amorphous InGaZnO4 of low density (5.24 g/cm³), In atom (neighbours O at 2.15, 2.23, 2.25, 2.30 and 2.47 Å; H at 1.75 Å; nearest metal Zn at 2.96 Å; 1.75 Å from the defect) at interstitial H (charge -1; as H on metal; nearest metals In at 1.7 Å, Ga at 2.7 Å, Zn at 3.0 Å, Zn at 3.3 Å and Ga at 3.5 Å) by r²SCAN (remark: not checked against measurements; a learned potential made the glass; usually not the lowest form at this charge; without the cell's charged background, about 0.2 eV higher per unit of positive charge; with the core hole its sign may differ) → In 1s binding energy shift in the initial-state approximation, relative to the In mean in the pristine film 0.04 eV, change in the atom's initial-state In 1s binding energy on introducing the defect -0.52 eV